alpha-cristobalite SiO2 (101) surface, single silanol coverage 4.9 /nm², reaction O-H* + CrCp2 → O-Cr(C5H5)* + CpH (first ligand exchange), in-plane supercell area 1.63 nm² by rev-vdW-DF2//r2SCAN+rVV10 (remark: not checked against measurements) → adsorption energy before reaction (negative if bound) -0.61 eV, reaction energy (from the separated reactants to the separated products) 1.01 eV, reaction energy (from the separated reactants to the separated products, at the best site found) 0.44 eV, reaction energy (from the separated reactants to the adsorbed products, before desorption) -0.44 eV, desorption energy of the gaseous product 1.45 eV
otherwise uncovered (110) surface of AlSb, reaction AsH3(g) + Cl* → AsH2* + HCl(g) (exchange with a surface group; the molecule's H atom bonds to the surface group's Cl atom, and the rest of the molecule stays on the surface) at a surface Al atom, neighbouring Sb site occupied by H, cell area 1.61 nm² by rev-vdW-DF2//r2SCAN+rVV10 (remark: not checked against measurements) → adsorption energy before reaction (negative if bound) -0.79 eV, reaction energy (from the separated reactants to the separated products) 1.17 eV
bare monoclinic HfO2(-111), reaction MeOH → OMe* + H* (dissociative adsorption), A_cell = 1.31 nm² by HSE06-D3(BJ)//r2SCAN+rVV10 (remark: not checked against measurements) → adsorption energy before reaction (negative if bound) -1.48 eV, reaction energy (from the separated reactants to the product) -1.52 eV
fluorinated monoclinic ZrO2(-111) surface at a F coverage of 18.0 nm⁻², ligand transfer F* + BCl3 → Cl* + BFCl2, which hands Cl to a top Zr atom (originally bonded to 5 F and 3 O; already with 1 Cl in place of as many F), 1.33 nm² slab cell by HSE06-D3(BJ)//r2SCAN+rVV10 (remark: not checked against measurements; the starting surface has a lower form; the surface is metastable, as it has a lower form) → adsorption energy before reaction (negative if bound) -0.52 eV, reaction energy (from the separated reactants to the separated products, in the surface's lowest form found) -0.23 eV
F/NH-terminated β-Si3N4(0001) (6.0 F/nm², 6.0 NH/nm²), ligand transfer F* + GeCl4 → Cl* + GeFCl3, which hands Cl to a top Si atom (originally bonded to 3 N and 1 F), 1.50 nm² slab cell by HSE06-D3(BJ)//r2SCAN+rVV10 (remark: not checked against measurements) → adsorption energy before reaction (negative if bound) -0.48 eV, reaction energy (from the separated reactants to the separated products) 0.66 eV, reaction energy (from the separated reactants to the adsorbed products, before desorption) 0.13 eV, desorption energy of the gaseous product 0.52 eV
HfF4(100), ligand transfer F* + Zn(C2H5)2 → C2H5* + ZnF(C2H5), which hands C2H5 to a top Hf atom (originally bonded to 6 F), 1.52 nm² cell by rev-vdW-DF2//r2SCAN+rVV10 (remark: not checked against measurements) → adsorption energy before reaction (negative if bound) -0.58 eV, reaction energy (from the separated reactants to the separated products) 0.94 eV, reaction energy (from the separated reactants to the adsorbed products, before desorption) -0.65 eV, desorption energy of the gaseous product 1.59 eV
α-Al2O3(0001) bearing 15.3 bridging OH per nm² (hydroxylated), reaction O-H* + SiHMe(OEt)2 → O-SiHMe(OEt)* + EtOH (first ligand exchange), A_cell = 1.37 nm² by r2SCAN+rVV10 (remark: not checked against measurements) → adsorption energy before reaction (negative if bound) -0.95 eV, reaction energy (from the separated reactants to the separated products) -0.24 eV, reaction energy (from the separated reactants to the separated products, at the best site found) -0.46 eV, reaction energy (from the separated reactants to the adsorbed products, before desorption) -1.06 eV, desorption energy of the gaseous product 0.81 eV
Ge(110) with a single hydrogen atom chemisorbed on each first-layer germanium atom, etch step (*Ge)(*GeH)2Ge• + CF4(g) → (*Ge)(*GeH)2GeF + CF3(g) (the dangling bond taking F from CF4), A_cell = 1.36 nm² by r2SCAN+rVV10 (remark: not checked against measurements) → adsorption energy before reaction (negative if bound) -0.13 eV, reaction energy (from the separated reactants to the separated products) 0.64 eV, reaction energy (from the separated reactants to the adsorbed products, before desorption) 0.43 eV, desorption energy of the gaseous product 0.20 eV
H/Si(001)-(2×1), H-covered everywhere but the reaction site, reaction GeH3SiH3(g) → GeH2SiH3* + H* (dissociative adsorption) at neighbouring atoms of two dimers in one row (bare Si and bare Si), in-plane supercell area 2.36 nm² by r2SCAN+rVV10 (remark: not checked against measurements) → adsorption energy before reaction (negative if bound) -0.42 eV, reaction energy (from the separated reactants to the product) -2.75 eV
amorphous Si2N2O with 1.7 NH2, 3.4 OH and 3.4 NH per nm², etch step (*N)(*O)2Si(OH) + H2O(g) → (*N)(*O)Si(OH)2 + *OH (H2O breaking the Si-O back bond), at the Si that starts bonded to O at 1.62, O at 1.63, O at 1.63 and N at 1.71 Å, whose 1.63 Å bond breaks, 1.18 nm² cell by rev-vdW-DF2//r2SCAN+rVV10 (remark: not checked against measurements; one patch of a glass that a learned potential made; one site of one small amorphous model; the surface is metastable, as it has a lower form) → adsorption energy before reaction (negative if bound) -0.95 eV, reaction energy (from the separated reactants to the product, at the best site found) -0.22 eV
(2×1)-reconstructed diamond(100) surface, each dimer carbon bonded to a single F, etch step (*C)2(*CF)CF + HF(g) → (*C)(*CF)CF2 + *CH (HF breaking the C-C back bond), A_cell = 1.01 nm² by rev-vdW-DF2//r2SCAN+rVV10 (remark: not checked against measurements) → adsorption energy before reaction (negative if bound) -0.07 eV, reaction energy (from the separated reactants to the product) 4.68 eV
clean InN(10-10) surface, reaction GaCl3(g) → GaCl2* + Cl* (dissociative adsorption; GaCl2 goes to the N atom and Cl to the In atom) at two bonded surface atoms (bare In and bare N), in-plane supercell area 1.61 nm² by HSE06-D3(BJ)//r2SCAN+rVV10 (remark: not checked against measurements) → adsorption energy before reaction (negative if bound) -3.80 eV, reaction energy (from the separated reactants to the product, at the best site found) -0.94 eV